Calculated properties

According to DFT (PBEsol), a (100)-oriented B19 TiPt surface (6.9 Å film) has a work function of 4.19 eV.
According to DFT (PBEsol), a (10-10)-oriented zirconium nitride surface (P6_3/mmc) (8.2 Å film) has an E_surf of 1.77 J/m^2.
According to DFT (r2SCAN), a (110)-oriented film of ruthenium aluminide (about 8 Å thick) has a work function of 4.73 eV.
At the PW91 level, Ca(Y) in a sheet of YInSSe2 (25% Ca) (remark: doubtful: the moment doesn't fit the electron count, so bands are partly filled on this k-mesh) shows a net spin magnetic moment per cell of 0.556 μB and a highest spin moment of any atom of 0.037 μB.
At the DFT (PBE) level, a neutral Si-on-Ge antisite (next to 4 Ge) in Ge2Si3 (Cm) (30-atom cell, Si-rich) (remark: doubtful: it includes the strain energy of another functional's geometry) shows a defect formation enthalpy ΔH_f of 0.04 eV.
According to DFT (PBEsol), neutral V(C) (site 2 of 3) in Si2CGe (Pm) (24-atom cell) has an avg. 1NN radial relaxation around the defect (+ outward, − inward) of -0.194 angstrom and a maximum change in position of a host atom of 1.129 angstrom.
At the HSE06@PBE level, a (11-20)-oriented film of InAl2N3 (about 10 Å thick (on the ordered crystal's own axes), with Y for the outermost In) shows a calculated energy gap of 2.50 eV.
According to DFT (PBEsol), neutral V(Mg) in MgAl2TiO6 (P-3m1) (40-atom cell) (remark: doubtful: the moment doesn't fit the electron count, so bands are partly filled on this k-mesh) has a net spin magnetic moment per cell of 2.103 μB and a highest spin moment of any atom of 0.287 μB.
At the rev-vdW-DF2 level, a (0001) film of MgTiO3 (about 9 Å thick, with Ge for the outermost Ti) shows an electron affinity (EA) of 4.09 eV.
According to DFT (PBE), In(Zn) in SrPdZnSi2 (I-4m2) (1 in 5) has a unit-cell edge length a of 4.277 angstrom, a c of 10.48 angstrom, an average distance from the dopant site to its 4 nearest neighbors of 2.670 angstrom and a relative variation of the volume per atom of 1.869 %.
According to HSE06@PBE, a sheet of GeBiSbTe4 (remark: doubtful) has an ionization potential (IP) of 5.31 eV.
At the DFT (LDA) level, Cr(Mo) in WMoS3Se (P3m1) (1 in 4) (remark: doubtful: it includes the strain energy of another functional's geometry) shows an energy of substitution of 0.94 eV.
At the DFT (PBE) level, the (11-20) surface of β-NaS (P63/mmc) (4.5 Å film) shows an avg. NN distance r_NN of 2.440 angstrom, a film thickness measured between the outermost atomic centers of 2.417 angstrom and a closest atom–atom distance of 2.156 angstrom.
According to DFT (PBEsol), Ge4S2SeTe (Cm) has a calculated smallest direct gap of 0.196 eV.
According to DFT (LDA), AlBN2 (P-4m2) has a calculated largest energy gap near the Fermi level of 2.974 eV and a calculated E_LUMO − E_HOMO of 2.974 eV.
According to PBE+D3(BJ), a freestanding sheet of SnPt2Se6 (C2/m) (1 layer) has a ΔE_f of -0.26 eV per atom.